Simulation summary

According to r2SCAN meta-GGA, IO₅Rb₄ in I4, No. 79 has an effective mass of holes in the a–b plane of 42 m0 and a m_h* (∥ c) of 14 m0.